amorphous InGaZnO4 (cooled at 270 K/ps), Zn atom (bonded to 4 O; 2.63 Å from the defect) at an O vacancy holding one H (charge -1; as H on metal; the missing O was bonded to 2 In and 1 Ga; nearest metals Zn at 1.5 Å, In at 1.9 Å, Zn at 2.1 Å, Zn at 2.6 Å and Ga at 3.0 Å) | DFT-r2SCAN (remark: such values missed their lab check; a learned potential made the glass; metals trap two of the electrons, and in HSE06 such forms are almost never as stable as charge +1; includes a lasting rearrangement of the glass) | ⁶⁷Zn NMR quadrupolar coupling parameter C_Q: 35.6 MHz | quadrupolar asymmetry: 0.43